Simulation summary

formula & case & method & nearest-neighbor Ru-O distance (charge state -3) [angstrom] & off-center distance of the Ru dopant, charge state -3 [angstrom] \\
\hline
ceria (CeO$_2$) & ruthenium replacing cerium & DD-RSH-CAM & 1.93 & 1.00 \\